DFT results

compound & space group & case & method & mean distance to the nearest neighbour [Å] & mean distance from the Al site to its 6 nearest neighbours [Å] \\
\hline
triclinic Al$_{2}$AsPSe$_{8}$ & P1 & same cell size and shape as Sc$_{2}$AsPSe$_{8}$ & rVV10 & 2.357 & 2.726 \\